First-principles data

Calculations on SnO2 (tin(IV) oxide) (space group P6_222) with rigid-ion Morse (force field) yield an energy relative to the rutile structure of 521.2 meV/atom.

Calculations on SnGe2S3 (space group Cm) with PBEsol (remark: doubtful: it relaxed to a cell whose proportions differ from the given one's by over 8%) yield a volume of 21 Å³ per atom.

With PBE+D3(BJ), we obtain for Bi2Sb2SeTe5 (space group R3m) (under biaxial strain of -0.75% in the (0001) plane) a strain normal to the (0001) plane of 0.808 %.

Calculations on RuNbSr2O6 (space group C2/m) with PBEsol yield a density of 6.258 g/cm³, a mean distance to the nearest neighbour of 2.097 Å, a lattice constant a of 9.675 Å, a lattice constant b of 5.576 Å, a lattice constant c of 5.618 Å and a β of the conventional cell of 125.5 °.

Calculations on GaAlPSb (space group R3m) (+1% biaxial strain in the (0001) plane) with PBE yield a calculated smallest direct gap of 0.252 eV.

With PET-OMAD-S (machine-learned potential), we obtain for NbTi4N5 (space group C2/m) (-2% [100] uniaxial strain) a volume of 9 Å³ per atom.

Calculations on ScAgO2 (space group P63/mmc) with r²SCAN (remark: without LO-TO splitting) yield a highest zone-center phonon of 674 cm⁻¹.

Calculations on TaK3O8 (space group I-42m) (under biaxial strain of -0.8% in the (001) plane) with PBEsol yield an energy relative to the unstrained cell of 0.824 meV/atom and a mean in-plane stress, positive in tension of -0.854 GPa.